- orthorhombic CuAgCa4N2 (Amm2, #38), (010) face, film thickness 7.0 Å: optB88-vdW E_vac − EF 3.3 eV
- Cu3Pd, (100) surface slab, ≈7 Å thick, Cu → Cd substitution at the outermost Cu sites: SG4 theoretical bandgap 0.0 eV
- B2 RuV (Pm-3m, #221), hafnium substitutional on vanadium (Hf_V), 1-in-16 replacement: DFT-PBEsol electronic DOS in a window of about ±0.4 eV centered on the Fermi energy 1.538 states/eV per atom
- Sn4PtS10 (C2/m), sheet, 1 layer: N12 electron affinity (EA) 4.7 eV
- Cd5ZnS2Te4 (P3m1), neutral Cd interstitial, 48-atom cell, from the pure elements: r2SCAN+D3(BJ)-ATM+SOC (remark: doubtful: it includes the strain energy of another functional's geometry) defect formation enthalpy ΔHf 1.9 eV
- orthorhombic Ir4Ti4LuGd (Cmmm, #65): SevenNet-0 (machine-learned potential) (remark: doubtful: it relaxed to a cell whose proportions differ from the given one's by over 8%) bulk modulus B0 141 GPa
- hexagonal MoWS2Se2 (P-6m2, #187), vanadium substitutional on tungsten (next to 6 S), 1-in-6 replacement: rVV10 (remark: doubtful) total spin moment per cell 0.337 μB, largest on-site spin moment 0.167 μB
- chalcopyrite GaAgTe2, indium substitutional on silver (In_Ag), 1-in-8 replacement: hybrid DFT (HSE06) theoretical max. energy gap near EF 0.610 eV, theoretical highest occupied to lowest unoccupied eigenvalue gap 0.000 eV [experimental value: undoped GaAgTe2 (chalcopyrite, I-42d): band gap 1.32 eV (direct)]
- tetragonal IrLaCaSr2 (P4/mmm, #123), neutral iridium-site vacancy (V_Ir), 30-atom supercell: DFT (r2SCAN) electronic DOS in a window of about ±0.4 eV centered on the Fermi energy 0.892 states/eV per atom
- monoclinic TaNaBr6 (C2/m, #12): DFT (LDA) theoretical direct gap Eg,dir 1.870 eV
- Sc2Hf3Co2 (P-1): HSE12 electronic DOS in a window of about ±0.4 eV centered on the Fermi energy 0.702 states/eV per atom
- TaNbPt6 (Pmm2): hybrid DFT (HSE06) (remark: doubtful: it includes the strain energy of another functional's geometry) enthalpy of mixing ΔH_mix from the Pmmn end members TaPt3 and NbPt3 -0.046 meV/atom